First-principles data

| formula | symmetry | case | method | result |
|---|---|---|---|---|
| AlGaCu | P4/nmm | - | SOGGA | resistivity times mean free path, ρλ (along c) 9.789 10⁻¹⁶ Ω m² |
| Pt2Nb | Immm | ε_biax = +1.6% in the (001) plane | r2SCAN | longest distance from Nb to its first shell of neighbours 2.852 Å; strain normal to the (001) plane -1.184 % |